DFT results

| compound | space group | functional | result |
|---|---|---|---|
| POBr | No. 129 | HSE06+D3(BJ) | min. optical phonon freq. at Γ (imag. as negative) -408.3 cm^-1 |
| Na2PbGeCl6 | No. 146 | PBEsol | min. optical phonon freq. at Γ (imag. as negative) 56.08 cm^-1; average high-frequency dielectric constant 3.904; mean long-wavelength refractive index 1.976 |